Calculated properties

At the r2SCAN+rVV10 level, Cu₂HgSiSeS₃ in Cm shows a bulk modulus B of 80 GPa.
At the r²SCAN level, MnCoSi₄ in I4/m shows a theoretical E_gap of 0.0 eV.
At the r2SCANh level, HgTeO₃ in P1̄ shows a formation enthalpy of -0.8 eV per atom. Experiment gives HgTeO3 (phase not stated) a formation enthalpy of -441.62 kJ/mol.
At the derived from AMSET without the carriers' screening of phonons (r2SCAN's bands fitted to HSE06's, with spin-orbit coupling), and from the phonons' Boltzmann equation (r2SCAN+rVV10) level, kesterite-type Ag₂ZnGeS₄ shows a maximum p-type thermoelectric figure of merit at 600 K (κL scaled from 300 K) of 1.03.
According to r2SCAN+U, Fe5(PO4)4 in P-1 has a minimum optical vibrational frequency of 77 1/cm.
According to AMSET without the carriers' screening of phonons (r2SCAN's bands fitted to HSE06's, with spin-orbit coupling), Mg3SeS2 in P-3m1 (temperature: 900, bands: hse06, carriers: holes, doping: 19) has a μp at 900 K from AMSET of 3 cm²/(V s), an AMSET hole mobility along the second-best axis at 900 K of 4 cm²/(V s), a POP share of the total hole scattering rate at 900 K (pure crystal) of 92 %, an inverse hole lifetime due to polar phonons in the impurity-free crystal at 900 K of 618.9 per ps, a hole mobility at p = 10¹⁹ cm⁻³ and 900 K (AMSET) of 2 cm²/(V s) and a p-type conductivity at p = 10¹⁹ cm⁻³ and 900 K (AMSET) of 4 S/cm.
According to r2SCANh, HfSnO₄ in Cmmm (remark: without LO-TO splitting) has an ω_max(Γ) of 792 1/cm.
At the r²SCAN level, MnPd₇Ge₂ in I4/mmm shows a bulk modulus B of 157 GPa.
According to r²SCAN, BaPtGe₃ in I4mm has a formation enthalpy of -0.7 eV per atom.
At the r²SCAN level, Ba₂HfSnO₆ in Fm3̄m shows a crystallographic density Dx of 7.75 g/cm3, an energy relative to competing phases of -8 meV atom⁻¹ and a cohesive energy (E_coh) of 6.15 eV per atom.
According to r²SCAN, MgSnP2 in I-42d (temperature: 900, carriers: electrons, doping: 19) has an n-type power factor anisotropy at 900 K (AMSET, best-axis peak over worst-axis value at the same doping) of 1.7, a peak dimensionless figure of merit for electron carriers at 900 K with an assumed phonon thermal conductivity κph of 1.28, a conduction-band deformation potential of 4.1 eV, a high-frequency dielectric constant ε∞ used in the AMSET calculation of 8.1, an ε_static as supplied to AMSET of 10.6 and an effective polar optical phonon energy ħω_po of 44 meV.
At the r²SCAN level, the (110) Ho₃OsO₇ surface in C222₁ (remark: may be polar) shows a specific surface energy of 1.3 J m-2.